Computed values

When an O atom (bonded to 3 Ga; 1.80 Å from the defect) at an O vacancy holding two H (charge +2; as one H on metal and a hydroxyl; the missing O was bonded to 3 Ga; nearest metals Ga at 1.8 Å, Ga at 1.8 Å, Ga at 2.6 Å, Ga at 3.1 Å and Ga at 3.5 Å) in Ga₂O₃ with an amorphous structure is calculated with LAK on r²SCAN geometries (remark: such values missed their lab check; a learned potential made the glass; the sign means little, as η is near 1), the quadrupole coupling C_Q of ¹⁷O is 3.73 MHz.
When an O atom (bonded to 3 Ga; 3.15 Å from the defect) at an O vacancy (charge 0; the missing O was bonded to 2 Ga and 2 Zn; nearest metals Ga at 1.4 Å, Ga at 1.6 Å, Zn at 2.3 Å, Zn at 2.8 Å and Zn at 2.9 Å) in amorphous oxide of Ga and Zn in the atomic ratio 1:1 is calculated with LAK on r²SCAN geometries (remark: such values missed their lab check; a learned potential made the glass), the quadrupole coupling C_Q of ¹⁷O is 4.98 MHz.
When an O atom (of a hydroxyl; neighbours In at 2.13 Å (which has 5 O), In at 2.16 Å (6 O); H at 0.982 Å; 0.98 Å from the defect) at interstitial H (charge -1; as a hydroxyl; nearest metals Zn at 2.3 Å, In at 2.5 Å, In at 2.6 Å, In at 3.0 Å and Ga at 3.5 Å) in low-density non-crystalline InGaZnO₄ (mass density 5.53 g/cm³) is calculated with r²SCAN (remark: such values missed their lab check; a learned potential made the glass; metals trap two of the electrons, and in HSE06 such forms are almost never as stable as charge +1; includes a lasting rearrangement of the glass), the quadrupole coupling C_Q of ¹⁷O is -5.49 MHz and the field-gradient asymmetry η is 0.80.
When an O atom (bonded to 2 In and 2 Ga; 3.46 Å from the defect) at interstitial H (charge -1; as a hydroxyl; nearest metals Zn at 2.2 Å, In at 2.5 Å, In at 2.6 Å, Ga at 2.7 Å and Zn at 2.7 Å) in amorphous mixed oxide of indium, gallium and zinc in the atomic proportions 2:2:1 is calculated with HSE06 on r²SCAN geometries (remark: such values missed their lab check; a learned potential made the glass; metals trap two of the electrons, and in HSE06 such forms are almost never as stable as charge +1; includes a lasting rearrangement of the glass), the quadrupole coupling C_Q of ¹⁷O is 3.24 MHz.
We ran LAK on r²SCAN geometries on an O atom (bonded to 2 In and 1 Ga; 2.47 Å from the defect) at an O vacancy holding one H (charge +1; as H on metal; the missing O was bonded to 1 In and 2 Ga; nearest metals Ga at 2.1 Å, Ga at 2.5 Å, In at 3.1 Å, Ga at 3.2 Å and Ga at 3.6 Å) in amorphous In-Ga oxide (In:Ga = 2:1) (remark: such values missed their lab check; a learned potential made the glass) and found that its quadrupole coupling C_Q of ¹⁷O is 4.33 MHz.
When an O atom (neighbours Zn at 1.92 Å (which has 5 O), Zn at 2.04 Å (4 O), In at 2.17 Å (5 O), In at 2.18 Å (6 O); 2.52 Å from the defect) at interstitial H (charge -1; as H on metal; nearest metals In at 1.9 Å, In at 2.1 Å, Ga at 2.2 Å, Zn at 3.0 Å and Zn at 3.1 Å) in amorphous mixed oxide of indium, gallium and zinc in the atomic proportions 5:1:3 is calculated with HSE06 on r²SCAN geometries (remark: such values missed their lab check; a learned potential made the glass; usually not the lowest form at this charge; the sign means little, as η is near 1), the quadrupole coupling C_Q of ¹⁷O is 0.91 MHz and the field-gradient asymmetry η is 0.90.
We ran LAK on r²SCAN geometries on an O atom (bonded to 4 In at 2.14 to 2.23 Å) (the lower in coupling of 2 such) in amorphous In2O3 (defect-free, quenched sample 3) (remark: such values missed their lab check; a learned potential made the glass) and found that its quadrupole coupling C_Q of ¹⁷O is -1.62 MHz.
We ran LAK on r²SCAN geometries on an O atom (bonded to 1 In, 1 Ga and 2 Zn; 2.47 Å from the defect) at an O vacancy holding two H (charge 0; as two H on metals; the missing O was bonded to 3 In and 1 Zn; nearest metals Zn at 2.1 Å, In at 2.2 Å, In at 2.3 Å, In at 2.5 Å and Zn at 3.1 Å) in amorphous In-Ga-Zn oxide (In:Ga:Zn = 4:2:3) (remark: such values missed their lab check; a learned potential made the glass) and found that its quadrupole coupling C_Q of ¹⁷O is -2.03 MHz.
When an O atom (bonded to 1 In and 2 Ga at 1.86 to 2.11 Å) in amorphous oxide of In and Ga in the atomic ratio 1:1 (defect-free, melt-quenched sample 4) is calculated with LAK on r²SCAN geometries (remark: such values missed their lab check; a learned potential made the glass), the quadrupole coupling C_Q of ¹⁷O is 5.01 MHz.
We ran LAK on r²SCAN geometries on an O atom (bonded to 3 In and 1 Zn; 2.86 Å from the defect) at an O vacancy holding one H (charge -1; as H on metal; the missing O was bonded to 1 In and 3 Zn; nearest metals Zn at 1.6 Å, Zn at 1.8 Å, In at 2.0 Å, Zn at 2.2 Å and Zn at 3.1 Å) in amorphous mixed oxide of indium, gallium and zinc in the atomic proportions 5:1:6 (remark: such values missed their lab check; a learned potential made the glass; it may ionize in a larger cell; metals trap two of the electrons, and in HSE06 such forms are almost never as stable as charge +1; the sign means little, as η is near 1) and found that its quadrupole coupling C_Q of ¹⁷O is -1.16 MHz.
When an O atom (bonded to 1 In, 2 Ga and 1 Zn; to 2 Ga and 1 Zn without the defect; 3.04 Å from the defect) at an O vacancy (charge 0; the missing O was bonded to 2 In and 2 Zn; nearest metals Zn at 1.7 Å, In at 2.2 Å, In at 2.6 Å, Zn at 3.0 Å and Ga at 3.1 Å) in amorphous mixed oxide of indium, gallium and zinc in the atomic proportions 1:1:2 is calculated with LAK on r²SCAN geometries (remark: such values missed their lab check; a learned potential made the glass), the quadrupole coupling C_Q of ¹⁷O is 3.36 MHz.
When an O atom (bonded to 2 In and 2 Zn; 3.89 Å from the defect) at interstitial H (charge +1; as a hydroxyl; nearest metals Zn at 2.3 Å, Zn at 2.4 Å, Zn at 2.5 Å, Zn at 2.6 Å and Zn at 2.7 Å) in amorphous oxide of In and Zn in the atomic ratio 1:3 is calculated with HSE06 on r²SCAN geometries (remark: such values missed their lab check; a learned potential made the glass), the quadrupole coupling C_Q of ¹⁷O is 2.58 MHz.
When an O atom (neighbours In at 2.00 Å (which has 5 O), In at 2.03 Å (5 O), In at 2.24 Å (6 O), In at 2.62 Å (6 O); 2.72 Å from the defect) at an O vacancy holding one H (charge +1; as H on metal; the missing O was bonded to 3 In; nearest metals In at 2.0 Å, In at 2.1 Å, In at 2.2 Å, In at 3.7 Å and In at 3.7 Å) in amorphous oxide of In and Ga in the atomic ratio 3:1 is calculated with HSE06 on r²SCAN geometries (remark: such values missed their lab check; a learned potential made the glass), the quadrupole coupling C_Q of ¹⁷O is 4.38 MHz and the field-gradient asymmetry η is 0.18.
We ran HSE06 on r²SCAN geometries on an O atom (bonded to 1 In and 2 Ga; 3.83 Å from the defect) at an O vacancy holding one H (charge -1; as H on metal; the missing O was bonded to 2 In and 1 Ga; nearest metals Ga at 1.6 Å, In at 1.9 Å, In at 2.3 Å, In at 3.2 Å and Zn at 3.3 Å) in amorphous mixed oxide of indium, gallium and zinc in the atomic proportions 1:2:1 (remark: such values missed their lab check; a learned potential made the glass; metals trap two of the electrons, and in HSE06 such forms are almost never as stable as charge +1) and found that its quadrupole coupling C_Q of ¹⁷O is 5.98 MHz.
When an O atom (bonded to 1 In and 2 Ga at 1.83 to 2.06 Å) in amorphous In-Ga-Zn oxide (In:Ga:Zn = 1:4:1) (defect-free, quenched sample 1) is calculated with r²SCAN (remark: such values missed their lab check; a learned potential made the glass; the sign means little, as η is near 1), the quadrupole coupling C_Q of ¹⁷O is 4.45 MHz and the field-gradient asymmetry η is 0.92.
We ran LAK on r²SCAN geometries on an O atom (bonded to 3 In and 1 Zn; 2.62 Å from the defect) at interstitial H (charge -1; as H on metal; nearest metals Zn at 1.7 Å, In at 2.0 Å, Zn at 2.7 Å, In at 2.8 Å and In at 3.2 Å) in amorphous oxide of In and Zn in the atomic ratio 2:1 (remark: such values missed their lab check; a learned potential made the glass; usually not the lowest form at this charge) and found that its quadrupole coupling C_Q of ¹⁷O is 0.63 MHz.
When an O atom (bonded to 3 Zn; 3.05 Å from the defect) at an O vacancy (charge +2; the missing O was bonded to 4 Zn; nearest metals Zn at 2.2 Å, Zn at 2.3 Å, Zn at 2.5 Å, Zn at 2.6 Å and Zn at 2.7 Å) in amorphous mixed oxide of indium, gallium and zinc in the atomic proportions 1:3:6 is calculated with HSE06 on r²SCAN geometries (remark: such values missed their lab check; a learned potential made the glass; the sign means little, as η is near 1), the quadrupole coupling C_Q of ¹⁷O is 5.00 MHz.
When an O atom (bonded to 2 Ga and 1 Zn; 3.70 Å from the defect) at interstitial H (charge -1; as a hydroxyl; nearest metals Ga at 2.5 Å, In at 2.7 Å, In at 3.0 Å, In at 3.0 Å and In at 3.3 Å) in amorphous In-Ga-Zn oxide (In:Ga:Zn = 3:1:1) is calculated with HSE06 on r²SCAN geometries (remark: such values missed their lab check; a learned potential made the glass; it may ionize in a larger cell; metals trap two of the electrons, and in HSE06 such forms are almost never as stable as charge +1; includes a lasting rearrangement of the glass), the quadrupole coupling C_Q of ¹⁷O is 5.02 MHz.
When an O atom (bonded to 3 Ga and 1 Zn; to 2 Ga and 1 Zn without the defect; 2.46 Å from the defect) at an O vacancy holding one H (charge -1; as H on metal; the missing O was bonded to 2 Ga and 1 Zn; nearest metals Ga at 1.4 Å, Zn at 1.5 Å, Ga at 2.1 Å, Zn at 3.1 Å and Ga at 3.3 Å) in amorphous oxide of Ga and Zn in the atomic ratio 2:1 is calculated with r²SCAN (remark: such values missed their lab check; a learned potential made the glass; metals trap two of the electrons, and in HSE06 such forms are almost never as stable as charge +1), the quadrupole coupling C_Q of ¹⁷O is 2.49 MHz and the field-gradient asymmetry η is 0.65.
We ran r²SCAN on an O atom (bonded to 3 In and 1 Ga; 2.92 Å from the defect) at an O vacancy holding one H (charge -1; as H on metal; the missing O was bonded to 2 In and 1 Ga; nearest metals Ga at 1.5 Å, In at 1.7 Å, In at 2.3 Å, Ga at 3.8 Å and In at 3.9 Å) in amorphous mixed oxide of indium, gallium and zinc in the atomic proportions 2:1:1 (remark: such values missed their lab check; a learned potential made the glass; metals trap two of the electrons, and in HSE06 such forms are almost never as stable as charge +1) and found that its quadrupole coupling C_Q of ¹⁷O is 1.48 MHz and its field-gradient asymmetry η is 0.77.
We ran r²SCAN on an O atom (neighbours Zn at 1.89 Å (which has 3 O), Zn at 1.98 Å (4 O), Zn at 2.06 Å (4 O), Zn at 2.17 Å (3 O); 3.3 Å from the defect) at an O vacancy holding one H (charge -1; as H on metal; the missing O was bonded to 4 Zn; nearest metals Zn at 1.7 Å, Zn at 2.1 Å, Zn at 2.2 Å, Zn at 2.7 Å and Ga at 3.1 Å) in amorphous oxide of Ga and Zn in the atomic ratio 1:5 (remark: such values missed their lab check; a learned potential made the glass; it may ionize in a larger cell; metals trap two of the electrons, and in HSE06 such forms are almost never as stable as charge +1) and found that its quadrupole coupling C_Q of ¹⁷O is 1.79 MHz and its field-gradient asymmetry η is 0.38.
We ran LAK on r²SCAN geometries on an O atom (bonded to 1 In, 2 Ga and 1 Zn; 3.09 Å from the defect) at interstitial H (charge +1; as a hydroxyl; nearest metals Ga at 2.6 Å, Zn at 2.6 Å, Ga at 2.6 Å, Ga at 2.9 Å and Ga at 3.3 Å) in amorphous mixed oxide of indium, gallium and zinc in the atomic proportions 2:3:1 (remark: such values missed their lab check; a learned potential made the glass) and found that its quadrupole coupling C_Q of ¹⁷O is -2.55 MHz.
We ran r²SCAN on an O atom (bonded to 2 In and 2 Zn; 3.88 Å from the defect) at interstitial H (charge -1; as a hydroxyl; nearest metals Zn at 2.4 Å, Zn at 2.5 Å, In at 2.6 Å, In at 2.6 Å and In at 2.8 Å) in amorphous oxide of In and Zn in the atomic ratio 1:2 (remark: such values missed their lab check; a learned potential made the glass; it may ionize in a larger cell; metals trap two of the electrons, and in HSE06 such forms are almost never as stable as charge +1; includes a lasting rearrangement of the glass) and found that its quadrupole coupling C_Q of ¹⁷O is -1.19 MHz and its field-gradient asymmetry η is 0.69.
When an O atom (bonded to 1 In and 3 Ga; to 1 In and 2 Ga without the defect; 2.07 Å from the defect) at an O vacancy holding one H (charge -1; as H on metal; the missing O was bonded to 3 Ga; nearest metals Ga at 2.1 Å, Ga at 2.2 Å, Ga at 2.3 Å, Ga at 3.1 Å and Ga at 3.7 Å) in amorphous oxide of In and Ga in the atomic ratio 1:5 is calculated with r²SCAN (remark: such values missed their lab check; a learned potential made the glass; metals trap two of the electrons, and in HSE06 such forms are almost never as stable as charge +1; includes a lasting rearrangement of the glass; the sign means little, as η is near 1), the quadrupole coupling C_Q of ¹⁷O is 1.88 MHz and the field-gradient asymmetry η is 0.98.